Computed values

[PBEsol on HSE06 geometries] diamond-cubic Ge, V_Ge-H_i pair, at the measured lattice, charge 0, spin 1/2, about Cs symmetry, nucleus: Ge with 4 Ge at 2.45 to 2.47 Å, 4.17 Å from the atom with the most spin, mean of 2 alike (remark: probably depends on the cell's size; sensitive to the k-mesh; rough, as it's sensitive to the k-mesh; the isotropic part lacks core polarization): a_iso(⁷³Ge) = -6.35 MHz, ⁷³Ge dipolar hyperfine constant T (A∥ = a_iso + 2T) = -1.99 MHz
[DD-PBE0 on HSE06 geometries] alpha-quartz GeO2, Mg_Ge, charge -1, spin 1/2, about C2 symmetry, nucleus: Ge with 4 O at 1.73 to 1.74 Å, 4.43 Å from the atom with the most spin, mean of 2 alike (remark: the isotropic part lacks core polarization): a_iso(⁷³Ge) = 0.72 MHz, ⁷³Ge dipolar hyperfine constant T (A∥ = a_iso + 2T) = 0.02 MHz
[r2SCAN on HSE06 geometries] zincblende Si0.5Ge0.5 (space group F-43m, No. 216), P_Ge-P_Si pair, an ordered alloy, charge +1, spin 1/2, about C3v symmetry, nucleus: Ge with 4 Si at 2.40 Å, 5.98 Å from the atom with the most spin, mean of 3 alike (remark: the isotropic part lacks core polarization): a_iso(⁷³Ge) = -8.66 MHz, ⁷³Ge dipolar hyperfine constant T (A∥ = a_iso + 2T) = -0.53 MHz